Simulation summary

DFT (r2SCAN) gives Al2CuRh2 (P3m1) a density of states within about 0.2 eV of the Fermi energy of 0.350 states/eV per atom, a free-carrier plasma energy averaged over all directions of 4.372 eV, an ωp (basal plane) of 4.780 eV, a Drude plasma energy ħω_p along the c axis of 3.410 eV, a mean ρ0 × λ over crystal directions of 15.16 10⁻¹⁶ Ω m² and a basal-plane ρλ of 13.24 10⁻¹⁶ Ω m².
optB88-vdW predicts that CaBaLi2As2 (P-3m1) has a θD from elastic constants of 332.6 K.